GGA-PBEsol run on Nb [Im-3m], Mn solute substituting for Nb at the edge dislocation with Burgers vector 1/2⟨111⟩, dislocation with b = 1/2⟨111⟩ lying along ⟨112⟩ in the (110) slip plane, defect–image distance 8.0 Å along the line finished: shortest interatomic distance to Mn in the bulk crystal = 2.73 Å, Löwdin charge of Mn in the bulk = 0.33 e